Computed values

Q: What does r²SCAN give for rhombohedral indium titanium nitride (In$_{2}$Ti$_{5}$N$_{3}$) (#166) (anion: N)?
A: The ΔE$_{rxn}$ for hydrolytic decomposition yielding NH$_{3}$ is -1.58 eV per H₂O.

Task: estimate the r²SCAN result for monoclinic zirconium nitride (Zr$_{8}$N$_{7}$) (#12) (anion: N).
Answer: ΔE$_{rxn}$ for hydrolytic decomposition yielding NH$_{3}$ -2.78 eV per H₂O

Task: estimate the r²SCAN result for monoclinic zirconium nitride (Zr$_{4}$N$_{5}$) (#12) (anion: N).
Answer: ΔE$_{rxn}$ for hydrolytic decomposition yielding NH$_{3}$ -1.55 eV per H₂O

Task: estimate the r²SCAN result for monoclinic scandium titanium nitride (Sc$_{2}$Ti$_{2}$N$_{3}$) (#12) (anion: N).
Answer: ΔE$_{rxn}$ for hydrolytic decomposition yielding NH$_{3}$ -3.57 eV per H₂O

Q: What does r²SCAN give for Sc2(CN2)3 (R-3c) (anion: N)?
A: The ΔE$_{rxn}$ for hydrolytic decomposition yielding NH$_{3}$ is -1.68 eV per H₂O.